First-principles data

With RPBE ΔSCF on r2SCAN+rVV10 geometries, we obtain for a C atom (bonded to H and 2 C, and to Ti of the surface) of intact adsorbed RuCp2 on bare TiSi₂ (001) substrate (C54 phase) (adsorbed at an areal density of 0.64/nm²) (remark: its lab check passed, but had no case like this; the thin slab distorts; the surface is metastable, as it has a lower form; partly dissociated, with a bond stretched by over 18%; a bond of the surface opens) a C 1s BE (vs. EF, one-point calibration to experiment) of 283.68 eV.

With HSE06 ΔSCF on r2SCAN+rVV10 geometries, we obtain for a C atom (in C3H9O4Si; bonded to 3 H and O; one of 2 alike) of the adsorbed product of the step O-SiMe2(OMe)* + O3 → O-SiMe(OMe)(OOOMe)* (earlier: SiMe2(OMe)2 binds at O-H and loses OMe as MeOH) on α-cristobalite SiO₂(101) slab with single (Q3) silanols at a coverage of 4.9 nm⁻² (adsorbed at an areal density of 0.61/nm²) (remark: its lab check passed, but had no case like this; the product may have lower forms) a C 1s binding energy (referenced to the vacuum level of the adsorbate-free surface, calibrated to one measured line) of 292.27 eV.

Calculations on a C atom (bonded to H and 2 C, and to Rh of the surface; one of 4 alike) of intact adsorbed CpH on clean Rh(111) surface (adsorbed at an areal density of 1.01/nm²) with PBEsol ΔSCF on r2SCAN+rVV10 geometries (remark: its lab check passed, but had no case like this) yield a C 1s BE (vs. EF, one-point calibration to experiment) of 283.85 eV.

With PBEsol ΔSCF on r2SCAN+rVV10 geometries, we obtain for a C atom (in C5H5Mg; bonded to H, 2 C and Mg; one of 5 alike) of the adsorbed product of the step O-H* + MgCp2 → O-Mg(C5H5)* + CpH on surface-hydroxylated anatase TiO₂(001) (4.7 OH_t/nm²) (adsorbed at an areal density of 0.78/nm²) (remark: its lab check passed, but had no case like this; the real surface's full reconstruction is left out; the product may have lower forms) a C 1s binding energy (referenced to the vacuum level of the adsorbate-free surface, calibrated to one measured line) of 288.79 eV.

With r2SCAN ΔSCF on r2SCAN+rVV10 geometries, we obtain for a C atom (in C2H6N; bonded to 3 H and N; one of 2 alike) of the adsorbed product of the step Zr(NMe2)4 → Zr(NMe2)3* + NMe2* on clean monoclinic HfO₂(1̄11) slab (adsorbed at an areal density of 0.76/nm²) (remark: its lab check passed, but had no case like this; the product may have lower forms) a C 1s binding energy (referenced to the vacuum level of the adsorbate-free surface, calibrated to one measured line) of 289.89 eV.

With r2SCAN ΔSCF on r2SCAN+rVV10 geometries, we obtain for a C atom (in CO; bonded to O, and to 3 Pt of the surface) of the adsorbed product of the step W(CO)6 → W(CO)5* + CO* on bare Pt(111) (coverage 0.94 per nm²) (remark: its lab check passed, but had no case like this; the program warned about the relaxation's electronic state; the product may have lower forms) a C 1s BE (vs. EF, one-point calibration to experiment) of 285.71 eV.

With PBEsol ΔSCF on r2SCAN+rVV10 geometries, we obtain for a C atom (bonded to H and 2 C, and to Co of the surface; C-C 1.43 to 1.44 Å, C-surface Co 2.36 Å; one of 2 alike) of intact adsorbed PhSH on bare Co(0001) (coverage 1.19 per nm²) (remark: its lab check passed, but had no case like this; at best metastable, as a reacted form is lower) a C 1s BE (vs. EF, one-point calibration to experiment) of 284.88 eV.

With RPBE ΔSCF on r2SCAN+rVV10 geometries, we obtain for a C atom (in C2H6In; bonded to 3 H and In; one of 2 alike) of the adsorbed product of the step InMe3 → InMe2* + Me* on clean W(110) surface (adsorbed at an areal density of 0.88/nm²) (remark: its lab check passed, but had no case like this; the product may have lower forms) a C 1s BE (vs. EF, one-point calibration to experiment) of 283.04 eV.

Calculations on a C atom (bonded to 3 H and C; one of 8 alike) of intact adsorbed Ti(OiPr)4 on a-Al₂O₃ (7.2 OH/nm²) (adsorbed at an areal density of 0.45/nm²) with r2SCAN ΔSCF on r2SCAN+rVV10 geometries (remark: its lab check passed, but had no case like this; one small patch, and a learned potential made the glass; the surface is metastable, as it has a lower form; a bond of the surface opens) yield a C 1s binding energy (referenced to the vacuum level of the adsorbate-free surface, calibrated to one measured line) of 290.12 eV.

With HSE06 ΔSCF on r2SCAN+rVV10 geometries, we obtain for a C atom (in C2H6Ga; bonded to 3 H and Ga; one of 2 alike) of the adsorbed product of the step O-H* + GaMe3 → O-GaMe2* + CH4 on hydroxylated wurtzite ZnO(10-10), with 3.0 terminal OH, 3.0 bridging OH and 3.0 H2O per nm² (coverage 0.75 per nm²) (remark: its lab check passed, but had no case like this; the product may have lower forms) a C 1s binding energy (referenced to the vacuum level of the adsorbate-free surface, calibrated to one measured line) of 288.58 eV.

With r2SCAN ΔSCF on r2SCAN+rVV10 geometries, we obtain for a C atom (bonded to 2 H, C and Al; one of 3 alike) of intact adsorbed AlEt3 on TiN(111) with a complete NH monolayer at the would-be N positions (adsorbed at an areal density of 1.08/nm²) (remark: its lab check passed, but had no case like this; an idealized termination; the hole is probably overscreened in this small cell) a C 1s BE (vs. EF, one-point calibration to experiment) of 283.77 eV.

With PBEsol ΔSCF on r2SCAN+rVV10 geometries, we obtain for a C atom (in C5H7CuO2; bonded to H and 2 C) of the adsorbed product of the step Cu(acac)2 → Cu(acac)* + acac* on clean Ir(111) surface (adsorbed at an areal density of 0.98/nm²) (remark: its lab check passed, but had no case like this; the product may have lower forms; the hole is probably overscreened in this small cell; a charge-transfer final state, so the main line may lie higher) a C 1s BE (vs. EF, one-point calibration to experiment) of 283.97 eV.

Calculations on a C atom (bonded to 2 F, and to 2 Ru of the surface) of intact adsorbed CF2 on Ru(0001), with a quarter layer of O in hcp hollows (2×2) (coverage 0.99 per nm²) with r2SCAN ΔSCF on r2SCAN+rVV10 geometries (remark: its lab check passed, but had no case like this; at best metastable, as a reacted form is lower) yield a C 1s BE (vs. EF, one-point calibration to experiment) of 286.72 eV.

Calculations on a C atom (bonded to 2 F and C, and to Ge of the surface; C-F 1.37 Å, C-C 1.50 Å, C-surface Ge 2.05 Å) of intact adsorbed hexafluorobutadiene on adsorbate-free Ge(100) with buckled Ge-Ge dimers in a p(2×2) arrangement (adsorbed at an areal density of 0.78/nm²) with PBEsol ΔSCF on r2SCAN+rVV10 geometries (remark: its lab check passed, but had no case like this) yield a C 1s binding energy (referenced to the vacuum level of the adsorbate-free surface, calibrated to one measured line) of 293.04 eV.

Calculations on a C atom (in C2H6InO; bonded to 3 H and O) of the adsorbed product of the step O-InMe2* + H2O2 → O-InMe(OMe)* + H2O (earlier: InMe3 binds at O-H and loses Me as CH4) on (111) facet of In₂O₃ in the bixbyite structure, hydroxylated to 3.4 bridging OH per nm² (adsorbed at an areal density of 0.56/nm²) with PBEsol ΔSCF on r2SCAN+rVV10 geometries (remark: its lab check passed, but had no case like this; the product may have lower forms) yield a C 1s binding energy (referenced to the vacuum level of the adsorbate-free surface, calibrated to one measured line) of 290.44 eV.

Calculations on a C atom (bonded to 2 H and 2 C) of intact adsorbed EtCOOH on distorted cubic TaN(100) without adsorbates (adsorbed at an areal density of 0.65/nm²) with RPBE ΔSCF on r2SCAN+rVV10 geometries (remark: its lab check passed, but had no case like this; the thin slab distorts; the surface is metastable, as it has a lower form; the slab is probably too thin, so it may be 0.4 eV off; at best metastable, as a reacted form is lower; the hole is probably overscreened in this small cell) yield a C 1s BE (vs. EF, one-point calibration to experiment) of 286.07 eV.